Simulation summary

formula & symmetry & system & theory & E$_{vac}$ − E$_{CBM}$ [eV] & expt. \\
\hline
In$_{7}$GaO$_{12}$ & C2/c & (110) face, outermost layer InO$_{2}$, subsurface In$_{2}$O$_{2}$, from the bulk band edges & HSE06 & 4.25 & - \\
LiMg$_{2}$RuH$_{7}$ & P6$_{3}$/mmc & (0001) face, outermost layer 3 H, subsurface Mg, from the bulk band edges & r2SCAN & 2.08 & - \\
Mg2TeS & I-42d & (001) surface, ending in half a plane of Mg over TeS, from the bulk band edges & HSE06 & 3.34 & - \\
C$_{8}$H$_{16}$CoO$_{12}$ & P-1 & (001) face, outermost layer H, subsurface H and O, from the bulk band edges & HSE06 & 2.23 & - \\
BaZnOS & Cmcm & (001) face, outermost layer half a layer of BaZnS, subsurface O, from the bulk band edges & HSE06 & 1.24 & - \\
GaVO$_{4}$ & C2/m & (001) face, outermost layer 2 O, subsurface GaO, from the bulk band edges & r2SCAN & 4.81 & - \\
PbS & Pnma & (011) face, outermost layer S, subsurface Pb, from the bulk band edges & HSE06 & 3.41 & PbS (Fm-3m): electron affinity = 4.6 eV (300 K) \\
Cd$_{2}$Si(P$_{2}$O$_{7}$)$_{2}$ & C2/c & (100) face, outermost layer Cd, subsurface O, from the bulk band edges & HSE06 & 2.12 & - \\
Pb$_{3}$O$_{4}$ & Pbam & (010) face, outermost layer Pb (out of PbO), subsurface O (out of PbO) and O, from the bulk band edges & r2SCAN & 2.91 & - \\
Ba$_{5}$Sb$_{4}$ & Cmce & (001) face, outermost layer 2 Ba, subsurface Sb, from the bulk band edges & r2SCAN+rVV10 & 1.87 & - \\
1:2 ordered perovskite Ba$_{3}$CaNb$_{2}$O$_{9}$ & - & (10-10) face, outermost layer half a layer of BaCaO, subsurface 2 O, from the bulk band edges & HSE06 & 0.66 & - \\
Ag$_{2}$Al$_{2}$Te$_{3}$Se & C2 & (110) face, outermost layer Se, subsurface Al, from the bulk band edges & HSE06 & 3.77 & - \\
CuPO3F & P-1 & (111) surface, ending in OF over Cu, from the bulk band edges & r2SCAN & 5.76 & - \\
(NH$_{4}$)$_{3}$Ga$_{2}$(PO$_{4}$)$_{3}$ & C2/c & (20-1) face, outermost layer O, subsurface O, O and 3 H, from the bulk band edges & r2SCAN & 2.69 & - \\
Sr$_{3}$GaRhO$_{6}$ & R-3c & (10-11) face, outermost layer half a layer of Rh, subsurface O, from the bulk band edges & r2SCAN & 1.61 & - \\
Ba$_{3}$AlO$_{4}$F & Pnma & (011) face, outermost layer F, subsurface Ba, from the bulk band edges & r2SCAN & -1.07 & - \\